HSE06 + spin-orbit coupling predicts that a CdS0.875Se0.125/InP heterostructure (substrate: InP(110)) has a valence band step from InP to CdS0.875Se0.125 of -0.798 eV, a calculated bandgap of CdS0.875Se0.125 of 1.971 eV and a calculated bandgap of InP of 1.384 eV.
r²SCAN+rVV10 gives P63/mmc Tc(0001) on top of C2/c Ta2O5(100) a closest atomic contact across the interface of 2.11 Å and an interface dipole Δ of -0.04 eV.
r²SCAN+rVV10 predicts that Pnnm CrB4(100) on P21/c SrBiO3(011) has a closest atomic contact across the interface of 1.68 Å and an interface dipole Δ of 0.51 eV.
r²SCAN with HSE06 band edges gives RhSn on c-BN(001) (remark: this method failed its lab check) an E_c − E_F at the interface of 4.12 eV and an E_F − E_v at the interface of 1.67 eV.
r²SCAN with HSE06 band edges predicts that a largely disordered Sr gate on a-Al2O3, with 7 O/nm² at the interface (remark: a learned potential made the glass; doubtful) has an E_F − E_v at the interface of 5.293 eV.
r²SCAN+rVV10 predicts that Pm-3m ScPt3(100) on top of C2/c Cu6Sn5(110) has a W_sep of 3.37 J/m2, a closest atomic contact across the interface of 2.51 Å and a ΔΦ (ScPt3 relative to Cu6Sn5) of 0.91 eV.
r²SCAN+rVV10 with HSE06 band edges gives P6322 Ni3N(0001) on I4/mmm Ca4As2O(101) (remark: this method failed a lab check: a barrier's change between two metals on one substrate) an E_c − E_F at the interface of 0.74 eV and an E_F − E_v at the interface of 1.12 eV.
r²SCAN+rVV10 predicts that Pnma TiSi(001) on top of P-4m2 InGaP2(100) [zincblende (110)] has a closest atomic contact across the interface of 2.25 Å and an interface dipole Δ of -0.80 eV.
r²SCAN+rVV10 predicts that I4/mcm Co2B(101) on top of Fd-3m Si(110) has a closest atomic contact across the interface of 2.01 Å and an interface dipole Δ of -0.46 eV.
HSE gives Ge in place of Si at the interface of CoSi2(111) on Si(111), type B (1.95×10¹⁴ per cm²) (remark: an idealized interface; the same calculation in r2SCAN failed its lab check) an n-type Schottky barrier height of 0.69 eV and a p-type Schottky barrier height of 0.47 eV.
r²SCAN+rVV10 with HSE06 band edges predicts that a Fd-3m ZnGa2O4(100)/Fm-3m GeTe(100) junction has a valence band step from GeTe to ZnGa2O4 of -3.93 eV and a conduction band step from GeTe to ZnGa2O4 of 0.20 eV.
r²SCAN+rVV10 with HSE06 band edges gives the PtTeSe/HfS2 vdW heterojunction (remark: this method failed a lab check: barrier for holes) a valence band step from PtTeSe to HfS2 of -1.192 eV.
r²SCAN+rVV10 predicts that Pnma SrZnO2(001) on top of I41/a BaMoO4(101) has a W_sep of 0.83 J/m2, a closest atomic contact across the interface of 2.55 Å and an interface dipole Δ of 1.91 eV.
r²SCAN with HSE06 band edges predicts that the interface between Ir and c-BN(001) (remark: this method failed its lab check) has an E_c − E_F at the interface of 3.47 eV and an E_F − E_v at the interface of 2.31 eV.
r²SCAN with HSE06 band edges predicts that the interface between Sc2Sb and GaN(0001) (remark: this method failed its lab check) has an E_c − E_F at the interface of 0.27 eV and an E_F − E_v at the interface of 2.88 eV.
r²SCAN gives a crystalline Ti3ZrC4 gate on a-ZrO2 (remark: a learned potential made the glass) a work function Φ of the detached electrode of 4.133 eV and an ideal work of separation with unrelaxed surfaces of 1.701 J/m2.
r²SCAN+rVV10 gives BiOI monolayer in contact with Ru(11-20) a work of separation without relaxation of 1.021 J/m2, a monolayer–substrate separation of 2.432 Å, a work function Φ of the contact of 4.440 eV and a vacuum-level shift ΔE_vac upon sheet adsorption of -0.187 eV.
r²SCAN+rVV10 gives Pm-3m NdCd(100) on top of Fm-3m NiO(100) (remark: this method failed a lab check: work of separation) a W_sep of 2.65 J/m2.
r²SCAN with HSE06 band edges predicts that the interface between V3Pt and AlGaAs2(110) (remark: this method failed its lab check) has an E_c − E_F at the interface of 0.75 eV and an E_F − E_v at the interface of 0.99 eV.
r²SCAN+rVV10 predicts that Fm-3m TiN(100) on Ia-3 AgSbF6(100) (remark: this method failed a lab check: work of separation) has a W_sep of 2.09 J/m2.
r²SCAN+rVV10 with HSE06 band edges gives Co(0001) on MgGa2O4(001) (spinel structure) an E_c − E_F at the interface of 1.62 eV.
r²SCAN with HSE06 band edges gives an Ag3Co gate on a-HfO2 (remark: a learned potential made the glass; doubtful) an E_F − E_v at the interface of 3.776 eV.
a dielectric-dependent hybrid + spin-orbit coupling predicts that a SrSn0.75Ti0.25O3/PbTiO3 heterostructure (substrate: PbTiO3(001)) (remark: this method failed a lab check: barrier for electrons) has a conduction band step from SrSn0.75Ti0.25O3 to PbTiO3 of -1.360 eV.
r²SCAN+rVV10 with HSE06 band edges gives a R-3c AlF3(11-20)/F-43m GaSb(110) junction a valence band step from GaSb to AlF3 of -7.74 eV and a conduction band step from GaSb to AlF3 of 2.39 eV.